- TiSi2TaC4 (space group P3m1), -0.8% biaxial strain in the (11-20) plane: GGA-PBE lattice constant a 3.195 Å, lattice constant c 10.83 Å, density 5.740 g/cm³, mean distance to the nearest neighbour 1.943 Å, shortest distance from Ti to its first shell of neighbours 1.991 Å, longest distance from Ti to its first shell of neighbours 2.105 Å
- In6PAs5 (space group P3m1): SevenNet-l3i5 (machine-learned potential) lowest optical phonon at the zone centre (negative if imaginary) 28.06 cm⁻¹